First-principles data

* monoclinic Y4Zn (C2/m): r2SCAN volume 29.2 Å³ per atom
* tetragonal CuPt9Y2 (P4/mmm): r2SCAN volume 16.3 Å³ per atom
* monoclinic CrO7P2 (P2_1/c): r2SCAN+U volume 12.2 Å³ per atom
* Ba6La2Fe4O15 (Cc): r2SCAN+U volume 16.2 Å³ per atom